Crystal; Space group; Case; Functional; Change in total supercell magnetisation on introducing a vacancy [μB]
In3GaO6; Ia-3; neutral Ga vacancy; r²SCAN; 1
BaZnS2; Pnma, no. 62; neutral vacancy on the Zn sublattice (V_Zn); r2SCAN+rVV10; 0.00
Mg2CdZn2Se5; C2, no. 5; neutral vacancy on the Se sublattice (V_Se); r2SCAN+rVV10; 0.00
La2SiO5; P21/c; neutral La vacancy; r²SCAN; 1
ordered Hf0.75Zr0.25O2; P-4m2, no. 115; neutral vacancy on the O sublattice (V_O); r²SCAN; 0.00
K2Cu2ZrS4; C2/m, no. 12; neutral vacancy on the S sublattice (V_S); r²SCAN; 0.00
FeVO4; Cmcm; neutral O vacancy; r²SCAN; 0.89
TlMo3S3; P63/m, no. 176; neutral vacancy on the S sublattice (V_S); r²SCAN; 0.00
MnO2; Fd-3m; neutral O vacancy; r²SCAN; 0.00
AgSb4Se7; P-3m1, no. 164; neutral vacancy on the Ag sublattice (V_Ag); r2SCAN+rVV10; 0.00
Zn5TeSe4; I-4m2; neutral Se vacancy; r²SCAN; 0.00
Ga2AlN3; Cmc21, no. 36; neutral vacancy on the Al sublattice (V_Al); r2SCAN+rVV10; 3
SrCu2O2; I41/amd, no. 141; neutral vacancy on the Sr sublattice (V_Sr); r²SCAN; 1.95
ZnRuO4; P2/c, no. 13; neutral vacancy on the O sublattice (V_O); r2SCAN+U; 0.00
stannite-type Cu2HgGeTe4; -; neutral vacancy on the Cu sublattice (V_Cu); r2SCAN+rVV10; 0.00
ferroelectric lithium metaniobate; R3c, no. 161; neutral vacancy on the O sublattice (V_O); r²SCAN; 0.00
NaGeTaO5; C2/c, no. 15; neutral vacancy on the O sublattice (V_O); HSE; 0.00
BaLaAuS3; Cmcm, no. 63; neutral vacancy on the S sublattice (V_S); r²SCAN; 0.00
AgGe3Te4; Pm, no. 6; neutral vacancy on the Ge sublattice (V_Ge); r2SCAN+rVV10; 0.00
Lu2Sn2O7; Fd-3m; neutral Lu vacancy; r²SCAN; 1
SrGa2Te4; Cccm, no. 66; neutral vacancy on the Ga sublattice (V_Ga); r2SCAN+rVV10; 0.00
Al4B6O15; R3; neutral O vacancy; HSE; 0.00
MgCdZn2Te4; I-42m, no. 121; neutral vacancy on the Te sublattice (V_Te); r2SCAN+rVV10; 0.00
Ca4Ti4O11; P1, no. 1; neutral vacancy on the O sublattice (V_O); r2SCAN+U; 0.00
perovskite CaNbO3; -; neutral vacancy on the O sublattice (V_O); r²SCAN; 2.16
Ca2BeN2; I4/mmm, no. 139; neutral vacancy on the Be sublattice (V_Be); r²SCAN; 0.00
AgScSe2; P-3m1, no. 164; neutral vacancy on the Se sublattice (V_Se); HSE; 0.00
Ni7PtSi8; P-1; neutral Pt vacancy; r²SCAN; 0.00
K2Mo9Se9; P63/m, no. 176; neutral vacancy on the Se sublattice (V_Se); r²SCAN; 0.85
LaPd3In2; P6/mmm, no. 191; neutral vacancy on the Pd sublattice (V_Pd); r²SCAN; 0.00
LiAlSe2 (lithium aluminum diselenide); I-42d, no. 122; neutral vacancy on the Al sublattice (V_Al); r²SCAN; 1
Mn3Co; Cmcm, no. 63; neutral vacancy on the Co sublattice (V_Co); r²SCAN; -0.21